Calculated properties

## PtSeS in P3m1
HSE06+D3(BJ) results
remark: doubtful: it includes the strain energy of another functional's geometry
mixing enthalpy with respect to P-3m1 PtS2 and P-3m1 PtSe2: 12.39 meV per atom